First-principles data

With r²SCAN on HSE06 geometries, we obtain for Cl on C's site next to Sc on Si's site in 4H-SiC [P63mc] (4H polytype, charge +1, spin 1/2, on the quasi-cubic site of C and the quasi-cubic site of Si, about Cs symmetry, nucleus: Si with 4 C at 1.89 to 1.90 Å and 1 Si at 2.61 Å, 2.61 Å from the atom with the most spin, mean of 2 alike) a net spin on the atom (in its Voronoi cell) of 0.061 electrons. With PBEsol on HSE06 geometries, we obtain for technetium replacing hafnium in m-HfO$_{2}$ (charge +2, spin 1/2, about C1 symmetry, nucleus: Tc with 7 O at 1.82 to 2.27 Å, part of the defect and with the most spin) a net spin on the atom (in its Voronoi cell) of 0.706 electrons.